First-principles data

Within ωB97M-V/SMD//B3LYP-D4, Si–N bond cleavage in water of the SiON model cluster Si(OSiH3)2(NH2)–NHSiH3 by HF with added H3PO4 (associative reaction path, 1 M etchant as a preformed complex, 3 added explicit waters) (remark: this method missed its lab check) is found to have an electronic energy of the sixth intermediate relative to the separated reactants (adduct) of -147.3 kJ/mol, an electronic energy of the seventh transition state relative to the separated reactants (Si-N breaks) of -106.5 kJ/mol and an electronic energy of the product complex relative to the separated reactants of -165.5 kJ/mol.